First-principles data

orthorhombic Cs2Rb2TeHI (Imm2, orthorhombic); PBEsol+D3(BJ); mh* (harmonic average over directions) 1.048 m_e; Cs4TeHI–Rb4TeHI mixing energy (I4mm endmembers as reference) 6.931 meV per atom
monoclinic ordered K0.5Na0.5ZrO3 (Cm, monoclinic); DFT (PBEsol) (remark: doubtful: two programs disagree under PBEsol); mh* (harmonic average over directions) 5.511 m_e
orthorhombic ordered Ba0.5Ca0.5PdO3 (Amm2, orthorhombic); r2SCAN meta-GGA (remark: doubtful); mh* (harmonic average over directions) 2.935 m_e
rhombohedral ScAsO3 (R3m, rhombohedral); HSE06 hybrid DFT (remark: doubtful); mh* (harmonic average over directions) 2.688 m_e